Computed values

Within r2SCAN, Fe3 Ga2 Ge3 Si1 (No. 63) is found to have a mean bond length at the Ge site for 7-fold coordination of 2.511 Å.